Silicon at the oxygen position (next to 1 Zr) in Ruddlesden-Popper Ba₂ZrO₄ (substitution level 1/20) was studied in r2SCAN, where its total spin moment per cell equals 2 μB.

GaAl₃As₂SbP in #6 was studied in PBEsol (remark: doubtful), where its static relative permittivity equals 13.1.

Within HSE06, WO3 in P4/nmm is found to have a calculated widest DOS gap near the Fermi level EF of 1.689 eV and a calculated occupied-unoccupied gap of 1.689 eV. Experiment gives WO3 (phase not stated) a band gap of 2.6 eV (direct).

Within HISS, Ta substituting for Zr in Zr2PdAl in P4/mmm (1 in 16) is found to have a DOS near EF (about ±0.4 eV) of 0.578 states/eV per atom.